DFT results

We ran HSE06 on the (301̄) surface of monoclinic ZnBeSe₂ [Cm, No. 8] (terminated by Zn₂Be₂Se₃ over Se, from the bulk band edges) and found that its ionization potential is 6.33 eV.

When the (021) surface of orthorhombic KBaFeO₃ [Cmce, No. 64] (terminated by BaFeO₂ over K, from the bulk band edges) is calculated with HSE06, the ionization potential is 4.30 eV.

We ran r2SCAN on the (311) surface of cubic ZrAuIn [F4̄3m, No. 216] (terminated by a half layer of Au over In, from the bulk band edges) and found that its ionization potential is 4.55 eV.

We ran HSE06 on the (010) surface of monoclinic Sn₂SiS₄ [P2₁/c, No. 14] (terminated by S over S and S, from the bulk band edges) and found that its ionization potential is 6.23 eV.

When the (110) surface of tetragonal CuPN₂ [I4̄2d, No. 122] (terminated by N over CuP, from the bulk band edges) is calculated with r2SCAN, the ionization potential is 5.29 eV.

We ran HSE06 on the (10-1) surface of Ca4Ru2O9 [P21/c] (ending in 3 O over CaRu2, from the bulk band edges) and found that its ionization potential is 6.02 eV.

When the (111̄) surface of triclinic BaAg₂GeSeS₃ [P1, No. 1] (terminated by Ag over 2 S, from the bulk band edges) is calculated with HSE06, the ionization potential is 5.09 eV.

When the (100) surface of thiospinel CoRh2S4 [Fd-3m] (ending in Co over 2 S, from the bulk band edges) is calculated with r2SCAN, the ionization potential is 5.56 eV.